Computed values

At the GGA-PBEsol level, Nb on the Rh site (Nb_Rh) in CsCl-type InRh (1/16 substitution) shows a substitution energy of 1.71 eV.
According to r²SCAN, a neutral La vacancy (V_La) in Rh₉La₂Sr (R-3m) (36-atom supercell, referenced to the pure elements) has an E_f of 4.42 eV.
According to MACE-MPA-0+D3(BJ) (machine-learned potential), P substituting for Se in stannite Cu2CdGeSe4 (I-42m) (1 in 16) has a substitution energy of 0.69 eV.
According to HSE, the (10-10) CoNbP surface (P-62m) (slab thickness = 10.4 Å) (remark: doubtful: it includes the strain energy of another functional's geometry) has a specific surface energy of 2.89 J/m^2.